First-principles data

Crystal & Symmetry & System & Method & Remark & Result \\
\hline
(100) Ru$_{3}$Ir surface & #59 & 6.4-Å-thick slab & r²SCAN & doubtful & density of states within about 0.2 eV of the Fermi level 1.268 states/eV per atom \\
IrRh3 & I4/mmm & (100) surface, 3.8 Å film & r2SCAN+SOC & - & density of states within about 0.2 eV of the Fermi level 1.815 states/eV per atom \\
(110) WFePt$_{2}$ surface & #123 & 3.8-Å-thick slab & PBEsol & - & density of states within about 0.2 eV of the Fermi level 0.793 states/eV per atom; largest spin moment on one atom 2.987 μB \\
(110) Ti$_{2}$CrRh surface & #123 & 8.5-Å-thick slab & LDA & - & density of states within about 0.2 eV of the Fermi level 1.099 states/eV per atom; spin polarisation near the Fermi level -14.37 %; largest spin moment on one atom 1.274 μB \\
(001) CrB-type MnB surface & - & 17.6-Å-thick slab & PBEsol & - & density of states within about 0.2 eV of the Fermi level 0.542 states/eV per atom; spin polarisation near the Fermi level 10.79 %; largest spin moment on one atom 2.578 μB \\
(10$\bar{1}$0) YIrBi surface & #189 & 13.1-Å-thick slab & r²SCAN & - & density of states within about 0.2 eV of the Fermi level 0.532 states/eV per atom \\
(110) MnPdAl$_{2}$ surface & #123 & 4.0-Å-thick slab & r²SCAN & - & density of states within about 0.2 eV of the Fermi level 0.549 states/eV per atom; spin polarisation near the Fermi level -18.43 %; largest spin moment on one atom 3.572 μB \\
(110) SrLaAgIn surface & #216 & 11.0-Å-thick slab & r²SCAN & - & density of states within about 0.2 eV of the Fermi level 0.640 states/eV per atom \\
IrNi$_{5}$ & #8 & - & PBEsol & - & density of states within about 0.2 eV of the Fermi level 1.687 states/eV per atom; spin polarisation near the Fermi level -59.49 %; shear modulus (Hill average) 94.41 GPa; Young's modulus (Hill average) 251.3 GPa; largest spin moment on one atom 0.769 μB; Poisson's ratio (Hill average) 0.331 \\
MnNi4Ge & C2/m & (100) surface, 15.0 Å film & PBEsol & - & density of states within about 0.2 eV of the Fermi level 0.886 states/eV per atom; spin polarisation near the Fermi level 3.53 %; largest spin moment on one atom 2.975 μB \\
(11$\bar{2}$0) MgYbGa$_{4}$ surface & #187 & 10.9-Å-thick slab & HSE12s & - & density of states within about 0.2 eV of the Fermi level 0.351 states/eV per atom \\
Sr2RhGa & R3m & (11-20) surface, 6.4 Å film & r²SCAN & - & density of states within about 0.2 eV of the Fermi level 0.777 states/eV per atom \\
V$_{5}$Ru$_{2}$ & #12 & - & HSE06 & - & density of states within about 0.2 eV of the Fermi level 0.449 states/eV per atom \\
WPt$_{3}$Ni & - & (010) film, thickness: approx. 14 Å, indexing: ordered cell, substitution: Au for outermost Pt & TASK & - & density of states within about 0.2 eV of the Fermi level 0.732 states/eV per atom \\
(110) Ta$_{4}$Ru surface & #87 & 10.2-Å-thick slab & MGGAC & - & density of states within about 0.2 eV of the Fermi level 0.932 states/eV per atom \\
(110) Sr$_{3}$YZn$_{4}$ surface & #123 & 5.3-Å-thick slab & HISS & doubtful & density of states within about 0.2 eV of the Fermi level 0.638 states/eV per atom \\